Formula & Symmetry & System & Theory & Remark & Result \\
\hline
cubic PdCuZn2 & No. 225 & - & LDA & - & average DOS within approximately ±0.4 eV of the Fermi level 0.312 states/eV per atom \\
Sr2Pd3InSn4 & P-4m2 & neutral Sn vacancy (site 3 of 3), 30-atom cell & PBEsol & - & average DOS within approximately ±0.4 eV of the Fermi level 0.484 states/eV per atom \\
vanadium aluminum carbide MAX phase & - & - & LDA & - & average DOS within approximately ±0.4 eV of the Fermi level 0.549 states/eV per atom \\
RuRh5Pd2 & I4/mmm & neutral Pd vacancy, 32-atom cell & LDA & - & average DOS within approximately ±0.4 eV of the Fermi level 1.337 states/eV per atom \\
tetragonal Ti2RuB2 & No. 127 & neutral Ti vacancy defect (VTi), 30-atom cell & r2SCAN & - & average DOS within approximately ±0.4 eV of the Fermi level 0.311 states/eV per atom \\
orthorhombic Sc3Te4 & No. 55 & I at the Te position (ITe) (4-fold site), 1 in 16 & BLYP & - & average DOS within approximately ±0.4 eV of the Fermi level 0.530 states/eV per atom \\
Ba3LaFe2O9 & P-3m1 & - & PBEsol+SOC & - & average DOS within approximately ±0.4 eV of the Fermi level 0.345 states/eV per atom; largest single-site spin moment (m_max) 2.151 μ_B; maximum absolute m_orb over all atomic sites 0.016 μ_B \\
triclinic Pd4AlGaS6 & No. 1 & - & r²SCAN-L & - & average DOS within approximately ±0.4 eV of the Fermi level 0.323 states/eV per atom \\
monoclinic AuSb3Se3 & No. 11 & Bi at the Sb position (BiSb) (next to 2 Au and 3 Se), 1 in 12 & r²SCAN+D4 & - & average DOS within approximately ±0.4 eV of the Fermi level 0.330 states/eV per atom \\
tetragonal FePt2Ni & No. 123 & Mn at the Fe position (MnFe), 1 in 8 & PBEsol & - & average DOS within approximately ±0.4 eV of the Fermi level 0.920 states/eV per atom; spin polarization near the Fermi level -43.35 %; total spin moment ms of the cell 37.93 μ_B; largest single-site spin moment (m_max) 3.645 μ_B \\
tetragonal MgZnGaAl2 & No. 107 & - & HSE06 & - & average DOS within approximately ±0.4 eV of the Fermi level 0.201 states/eV per atom \\
YNbN2 & P63/mmc & Ta substituting for Nb, 1 in 8 & HSEsol & doubtful: the average over energy may be far from the value at the Fermi level itself, and can even change the other way & average DOS within approximately ±0.4 eV of the Fermi level 0.011 states/eV per atom \\
rhombohedral Mg4AuSn & No. 166 & neutral Au self-interstitial (Au_i), 24-atom cell & LDA & - & average DOS within approximately ±0.4 eV of the Fermi level 0.358 states/eV per atom \\
cubic SrMgRh4 & No. 216 & Cu at the Rh position (CuRh), 25% Cu & r2SCAN & - & average DOS within approximately ±0.4 eV of the Fermi level 0.886 states/eV per atom \\
monoclinic ScPdGa4 & No. 11 & Si at the Ga position (SiGa) (5-fold site), 1 in 16 & r²SCAN+SOC & - & average DOS within approximately ±0.4 eV of the Fermi level 0.281 states/eV per atom \\
orthorhombic Rh5Sn3 & No. 65 & Sb at the Sn position (SbSn) (8-fold site), 1 in 12 & r2SCAN & - & average DOS within approximately ±0.4 eV of the Fermi level 0.473 states/eV per atom \\
tetragonal V3Cr2 & No. 139 & - & LDA & - & average DOS within approximately ±0.4 eV of the Fermi level 1.194 states/eV per atom \\
ikunolite (Bi4S3) & R-3m & neutral Bi interstitial, 28-atom cell & HSE12 & - & average DOS within approximately ±0.4 eV of the Fermi level 0.145 states/eV per atom \\
tetragonal TaW5Mo2 & No. 139 & neutral antisite Mo on the W sublattice (MoW) (next to 8 W), 32-atom cell & r2SCAN & - & average DOS within approximately ±0.4 eV of the Fermi level 0.413 states/eV per atom \\
triclinic Be2Sn2P2BiSb & No. 1 & - & PBEsol & - & average DOS within approximately ±0.4 eV of the Fermi level 0.068 states/eV per atom; alloy formation enthalpy from the Cc parent compounds BeSnPBi and BeSnPSb 1.109 meV per atom \\
tetragonal LaAu4Ga3 & No. 123 & - & PBEsol & - & average DOS within approximately ±0.4 eV of the Fermi level 0.437 states/eV per atom \\
tetragonal LaRh2B2N & No. 139 & Cl at the N position (ClN), 1 in 5 & r2SCAN & - & average DOS within approximately ±0.4 eV of the Fermi level 0.229 states/eV per atom \\
orthorhombic SnZnCrSe4 & No. 74 & Au at the Sn position (AuSn), 1 in 4 & r²SCAN+rVV10 & - & average DOS within approximately ±0.4 eV of the Fermi level 0.306 states/eV per atom; spin polarization near the Fermi level 23.48 %; total spin moment ms of the cell 11.21 μ_B; largest single-site spin moment (m_max) 3.054 μ_B \\
cubic Nb2MoRu & No. 225 & neutral Ru vacancy defect (VRu), 32-atom cell & OFR2 & - & average DOS within approximately ±0.4 eV of the Fermi level 0.482 states/eV per atom \\
Pd2AgSn4 & C2/m & - & BLYP & - & average DOS within approximately ±0.4 eV of the Fermi level 0.381 states/eV per atom \\
Hf4SSeTe6 & Pm & neutral Hf vacancy (site 4 of 4), 24-atom cell & rVV10 & - & average DOS within approximately ±0.4 eV of the Fermi level 0.353 states/eV per atom \\
monoclinic Ti5Ta5W2 & No. 12 & - & HISS & - & average DOS within approximately ±0.4 eV of the Fermi level 0.899 states/eV per atom \\
D019 Ti3Sn & No. 194 & In at the Sn position (InSn), 1 in 6 & PBEsol & - & average DOS within approximately ±0.4 eV of the Fermi level 1.201 states/eV per atom \\
hexagonal Sc5Ge3 & No. 193 & Al at the Ge position (AlGe), 1 in 12 & HSE06 & - & average DOS within approximately ±0.4 eV of the Fermi level 0.416 states/eV per atom \\
hexagonal Zr3Ti3Sn2Si & No. 189 & Sb at the Sn position (SbSn), 25% Sb & r²SCAN+D3(BJ)-ATM & - & average DOS within approximately ±0.4 eV of the Fermi level 0.503 states/eV per atom \\
D022 tantalum trialuminide & No. 139 & Na at the Ta position (NaTa), 1 in 9 & r²SCAN-L & - & average DOS within approximately ±0.4 eV of the Fermi level 0.211 states/eV per atom \\
Cu3PS4 & P-43m & - & HSE06 & - & average DOS within approximately ±0.4 eV of the Fermi level 0.014 states/eV per atom \\